PW6B95-D3(BJ)//ωB97X-D3(BJ) predicts that gas-phase ligand exchange between MoCl5 and AlH(CH3)2 to form MoHCl4 and Al(CH3)2Cl (remark: not checked against measurements) has a molar reaction enthalpy ΔrH at T = 298 K of -111.7 kJ/mol.